amorphous In-Ga-Zn oxide (In:Ga:Zn = 2:3:1), Ga atom (bonded to 4 O; 2.08 Å from the defect) at an O vacancy holding one H (charge -1; as H on metal; the missing O was bonded to 1 In, 2 Ga and 1 Zn; nearest metals Zn at 1.5 Å, Ga at 1.8 Å, Ga at 2.1 Å, Zn at 2.6 Å and In at 3.6 Å) by r²SCAN (remark: not checked against measurements; a learned potential made the glass; metals trap two of the electrons, and in HSE06 such forms are almost never as stable as charge +1; without the cell's charged background, about 0.2 eV higher per unit of positive charge; with the core hole its sign may differ) → initial-state gallium 1s core-electron binding energy minus its mean value in the film without defects -0.12 eV, ΔEB(Ga 1s, initial state) with respect to the same site in the defect-free cell -0.23 eV
amorphous InGaZnO_x (In/Ga/Zn molar ratio 2/1/1), Ga atom (bonded to 4 O; 3.80 Å from the defect) at interstitial H (charge +1; as a hydroxyl; nearest metals Ga at 2.5 Å, Zn at 2.6 Å, In at 2.7 Å, Zn at 2.8 Å and In at 3.0 Å) by r²SCAN (remark: not checked against measurements; a learned potential made the glass; includes a lasting rearrangement of the glass; without the cell's charged background, about 0.2 eV higher per unit of positive charge; with the core hole its sign may differ) → initial-state gallium 1s core-electron binding energy minus its mean value in the film without defects -0.20 eV, ΔEB(Ga 1s, initial state) with respect to the same site in the defect-free cell 0.05 eV